aluminum nitride (AlN), Al-site Be (Be_{Al}), charge 0, spin 1/2, about C3v symmetry, nucleus: Al with 4 N at 1.87 to 1.90 Å, 1.89 Å from the atom with the most spin, mean of 3 alike by r2SCAN on HSE06 geometries -> ²⁷Al quadrupolar coupling constant 4.74 MHz, N↑ − N↓ in the atom's Voronoi cell -0.003 electrons
alpha-aluminum oxide in #167, Hf–Si defect pair (Hf_{Al}–Si_{Al}), charge -1, spin 1/2, about C3 symmetry, nucleus: Al with 6 O at 1.85 to 1.98 Å, 4.69 Å from the atom with the most spin, mean of 3 alike by PBEsol on HSE06 geometries (remark: this charge is never the stable one) -> ²⁷Al quadrupolar coupling constant 2.19 MHz, N↑ − N↓ in the atom's Voronoi cell 0.003 electrons